Simulation summary

Q: What does r²SCAN give for interstitial Cl in Hf2Ti3Si4 (P21/c)?
A: The binding energy of an extra chlorine atom to the host lattice is -2.78 eV, the volume occupied by a single inserted Cl atom is 21.9 Å3 and the Cl-induced change in net cell magnetic moment (one atom added) is 0.00 μ_B.

Q: What does r²SCAN give for a Cl interstitial (Cl_i) in tetragonal CoAl5 (I4/mcm, tetragonal)?
A: The binding energy of an extra chlorine atom to the host lattice is -0.76 eV, the volume occupied by a single inserted Cl atom is 18.1 Å3 and the Cl-induced change in net cell magnetic moment (one atom added) is 0.00 μ_B.

Task: estimate the r²SCAN result for a Cl interstitial (Cl_i) in tetragonal ThUCu4Si4 (P4/mmm, tetragonal) (remark: with the framework broken).
Answer: binding energy of an extra chlorine atom to the host lattice -3.23 eV

Q: What does r²SCAN give for a Cl interstitial (Cl_i) in triclinic Sr5La5CuNi4O20 (P1, triclinic) (remark: with one O atom pushed out of its site)?
A: The binding energy of an extra chlorine atom to the host lattice is -2.95 eV and the volume occupied by a single inserted Cl atom is 22.2 Å3.